DFT results

r²SCAN gives Bi substituting for Si (6-fold site) in Pt2Si3 in P63/mmc (16.7% Bi) a density of states within about 0.4 eV of the Fermi level of 0.352 states/eV per atom.

SOGGA11 predicts that Zn2HgCdS3Se in Cm, monoclinic has an electron effective mass of 0.16 electron masses.